{"formula": "wurtzite AlN", "sg": "No. 186", "case": "pair made of germanium incorporated on the aluminum sublattice and scandium incorporated on the aluminum sublattice, q = -1", "xc": "DFT (r2SCAN)", "remark": "such values missed their lab check", "initial-state ΔBE(N 1s) vs. defect-free crystal (single atom at r = 5.7 Å from defect center) [eV]": -0.70}